First-principles data

| crystal | system | functional | remark | result |
|---|---|---|---|---|
| Sc(C2H5)Br2(ads) → ScBr2(ads) + C2H5(ads) on mixed-terminated (Al/Sc) Al3Sc(111) | - | optB88-vdW//rev-vdW-DF2 | the same calculation in rev-vdW-DF2 missed its lab check | activation energy (E_a) relative to the adsorbed reactant state 0.58 eV |
| the reaction SiIOC(CH3)(CHC(CH3)(O))* → acac* + SiI* on Si-terminated PtSi(011) (axes b < a < c) | acac: acetylacetonate | optB88-vdW//rev-vdW-DF2 | the same calculation in rev-vdW-DF2 missed its lab check; a much lower path may exist | activation energy (E_a) relative to the adsorbed reactant state 1.61 eV |
| CHCHCHCHC(a) → CCHCHCHC(a) + H(a) on the Co(0001) facet | - | r²SCAN+rVV10//rev-vdW-DF2 | the same calculation in rev-vdW-DF2 missed its lab check | activation energy (E_a) relative to the adsorbed reactant state 0.42 eV |
| SiH(a) → H(a) + Si(a) dissociation step on the W(110) facet | - | r²SCAN+rVV10//rev-vdW-DF2 | the same calculation in rev-vdW-DF2 missed its lab check; the saddle is mainly another motion than the bond's breaking | activation energy (E_a) relative to the adsorbed reactant state 0.36 eV |
| reaction MoO(acac)2(OH)* → MoO(acac)2* + OH* on Mo(321) | acac: acetylacetonate | optB88-vdW//rev-vdW-DF2 | the same calculation in rev-vdW-DF2 missed its lab check | activation energy (E_a) relative to the adsorbed reactant state 0.14 eV |
| surface reaction Al(N(CH3)2)Cl2(ads) → AlCl2(ads) + N(CH3)2(ads) on RhAl(110), Al/Rh-terminated | - | r²SCAN+rVV10//rev-vdW-DF2 | the same calculation in rev-vdW-DF2 missed its lab check | activation energy (E_a) relative to the adsorbed reactant state 0.67 eV; energy of the activated complex relative to the reactant in the gas phase -1.94 eV |
| elementary step CCN* → CN* + C* on NbSi2(10-12) with Si termination | - | rev-vdW-DF2 | this method missed its lab check; the surface itself rearranges | activation energy (E_a) relative to the adsorbed reactant state 1.45 eV |
| the reaction TiHNCl* → TiHN* + Cl* on N/Ti-terminated TiN(100) | - | r²SCAN+rVV10//rev-vdW-DF2 | the same calculation in rev-vdW-DF2 missed its lab check | activation energy (E_a) relative to the adsorbed reactant state 1.44 eV |
| the reaction cyclo[C(C)CHCHC(CC)CHCH]* → cyclo[C(C)CCHC(CC)CHCH]* + H* on Ru(0001) | - | RPBE//rev-vdW-DF2 | - | activation energy (E_a) relative to the adsorbed reactant state 1.10 eV |
| CH2CHC(a) → CHCHC(a) + H(a) on NiSi(111)-Ni/Si | - | RPBE//rev-vdW-DF2 | - | activation energy (E_a) relative to the adsorbed reactant state 1.17 eV |
| CH3OH* ⟶ CH3O* + H* at the Ni-terminated (100) facet of δ-phase Ni2Si (lattice constants b < a < c) | - | RPBE//rev-vdW-DF2 | - | activation energy (E_a) relative to the adsorbed reactant state 1.12 eV; energy of the activated complex relative to the reactant in the gas phase 0.79 eV |
| the reaction C2H4* → CH2CH* + H* on Si-terminated ZrSi2(021) (axes c < a < b) | - | RPBE//rev-vdW-DF2 | the barrier may be too low, as DFT didn't follow the whole path | activation energy (E_a) relative to the adsorbed reactant state 0.98 eV; energy of the activated complex relative to the reactant in the gas phase 0.46 eV |
| H2(ads) → 2 H(ads) on Rh(111) covered with 3.0 CH2CHCH2 nm⁻² | surface cell area 1.01 nm² | optB88-vdW//rev-vdW-DF2 | the same calculation in rev-vdW-DF2 missed its lab check on clean surfaces' barriers; an adsorbed state may be short-lived; it may split as it lands | activation energy (E_a) relative to the adsorbed reactant state 0.02 eV |
| reaction HF* → F* + H* on Si-terminated tetragonal MoSi2(112) precovered with 14.5 F per nm² | surface cell area 1.24 nm² | optB88-vdW//rev-vdW-DF2 | the same calculation in rev-vdW-DF2 missed its lab check on clean surfaces' barriers; the surface itself rearranges; an adsorbed state may be short-lived; the layer has a lower arrangement that the search missed; the layer rearranges into a higher form than its reference, and a lower one may exist; may include a further rebuilding of the surface | activation energy (E_a) relative to the adsorbed reactant state 0.99 eV |
| reaction Mo((CH3)3CNH)(NH2)* → Mo((CH3)3CN)(NH2)* + H* on Mo/N-terminated β-Mo2N(001) | - | optB88-vdW//rev-vdW-DF2 | the same calculation in rev-vdW-DF2 missed its lab check; the program warned about an electronic state; the barrier may be too low, as DFT didn't follow the whole path | activation energy (E_a) relative to the adsorbed reactant state 1.02 eV |
| SiH2OC(CF3)(CHC(CF3)(O))(ads) → SiHOC(CF3)(CHC(CF3)(O))(ads) + H(ads) on Cu(111) | - | optB88-vdW//rev-vdW-DF2 | the same calculation in rev-vdW-DF2 missed its lab check | activation energy (E_a) relative to the adsorbed reactant state 0.48 eV |
| Cl atom transfer from adsorbed SiBrCl to the Si-terminated C54-TiSi2(111) surface, leaving SiBr* | - | optB88-vdW//rev-vdW-DF2 | the same calculation in rev-vdW-DF2 missed its lab check; the saddle has no imaginary mode on a rigid slab; the surface itself rearranges | activation energy (E_a) relative to the adsorbed reactant state 0.54 eV |
| the reaction Ir(C2H4)(acac)* → Ir(C2H4)* + acac* on Ir(211) | acac: acetylacetonate | optB88-vdW//rev-vdW-DF2 | the same calculation in rev-vdW-DF2 missed its lab check | activation energy (E_a) relative to the adsorbed reactant state 0.38 eV |
| the reaction CNH* → CN* + H* on Si/Ti-terminated Ti5Si3(0001) | - | RPBE//rev-vdW-DF2 | its magnetic state may differ from rev-vdW-DF2's; the program warned about an electronic state | activation energy (E_a) relative to the adsorbed reactant state 0.92 eV |
| CH3CH(CH3)NCH(a) → CH3CH(CH3)NC(a) + H(a) on the Ni(111) facet | - | RPBE//rev-vdW-DF2 | - | activation energy (E_a) relative to the adsorbed reactant state 0.65 eV |
| cleavage of SiClCH2CHCH2* into CH2CHCH2* and SiCl* on MnP-type RhSi(011) terminated by Si (axis convention b < a < c) | - | r²SCAN+rVV10//rev-vdW-DF2 | the same calculation in rev-vdW-DF2 missed its lab check | activation energy (E_a) relative to the adsorbed reactant state 0.86 eV |
| splitting of chemisorbed CH3C(CH2)NCCH3 into adsorbed CH3C(CH)NCCH3 and a hydrogen adatom on Si-terminated CoSi2(111) | - | r²SCAN+rVV10//rev-vdW-DF2 | the same calculation in rev-vdW-DF2 missed its lab check | activation energy (E_a) relative to the adsorbed reactant state 0.29 eV |
| reaction Al(CH3CH(CH3)O)(N(CH3)2)* → Al(CH3CH(CH3)O)* + N(CH3)2* on Al-terminated Al3Ti(110) | - | rev-vdW-DF2 | this method missed its lab check | activation energy (E_a) relative to the adsorbed reactant state 1.12 eV |
| reaction HF* → F* + H* on Al-terminated θ-CuAl2(001) precovered with 10.9 F per nm² | surface cell area 1.46 nm² | optB88-vdW//rev-vdW-DF2 | the same calculation in rev-vdW-DF2 missed its lab check on clean surfaces' barriers; the surface itself rearranges; the layer rearranges into a lower form than its reference; the layer has a lower arrangement that the search missed; the barrier may be too high, as the path starts above the reactants' lowest state; counts from the reactant's rearranged layer; the top may be too high, as its layer is in a higher form than the reactant's; the search may have missed a lower arrangement of the layer; may include a further rebuilding of the surface; the saddle is mainly another motion than the bond's breaking | activation energy (E_a) relative to the adsorbed reactant state 0.93 eV |
| surface reaction Al(iPr-amd)(CH3)2(ads) → Al(CH3)2(ads) + iPr-amd(ads) on CoAl(110) (Al/Co termination) | iPr-amd: N,N'-diisopropylacetamidinate | r²SCAN+rVV10//rev-vdW-DF2 | the same calculation in rev-vdW-DF2 missed its lab check; the slab's lower magnetic state isn't used | activation energy (E_a) relative to the adsorbed reactant state 0.10 eV; energy of the activated complex relative to the reactant in the gas phase -1.50 eV |
| reaction Ta((CH3)3CNH)(NH2)* → Ta((CH3)3CNH)(NH)* + H* on N-terminated ε-TaN(10-11) | - | optB88-vdW//rev-vdW-DF2 | the same calculation in rev-vdW-DF2 missed its lab check | activation energy (E_a) relative to the adsorbed reactant state 1.08 eV |
| the reaction cyclo[CH(SiCl)CHCHCHCH]* → (Cp)* + SiCl* on Si-terminated Mo3Si(110) | - | RPBE//rev-vdW-DF2 | the barrier may be far too high, as the path may not begin at the reactant's lowest pose | activation energy (E_a) relative to the adsorbed reactant state 0.47 eV |
| Al(CH3CH(CH2)CH3)Br* dissociation to AlBr* + CH3CH(CH2)CH3* on γ-TiAl(110) (Al-terminated) | - | optB88-vdW//rev-vdW-DF2 | the same calculation in rev-vdW-DF2 missed its lab check | activation energy (E_a) relative to the adsorbed reactant state 0.43 eV |
| SiCl4* → SiCl3* + Cl* on Ru/Si-terminated RuSi(110) with the CsCl structure | - | r²SCAN+rVV10//rev-vdW-DF2 | the same calculation in rev-vdW-DF2 missed its lab check; DFT didn't follow the whole path | activation energy (E_a) relative to the adsorbed reactant state 0.72 eV; energy of the activated complex relative to the reactant in the gas phase 0.19 eV |
| BN_ads → B_ads + N_ads on RuAl(100), Al-terminated | - | RPBE//rev-vdW-DF2 | - | activation energy (E_a) relative to the adsorbed reactant state 2.14 eV |
| splitting of chemisorbed AlBrI3 into adsorbed AlI3 and a bromine adatom on Al-terminated Al3Ta(110) | - | optB88-vdW//rev-vdW-DF2 | the same calculation in rev-vdW-DF2 missed its lab check; a bond is so stretched that an adsorbate may be little more than its pieces | activation energy (E_a) relative to the adsorbed reactant state 0.04 eV |
| SiF3I* → SiF3* + I* on the Si-terminated tetragonal WSi2(112) surface | - | RPBE//rev-vdW-DF2 | the reactant is unbound in this method, so this means little | activation energy (E_a) relative to the adsorbed reactant state 0.42 eV |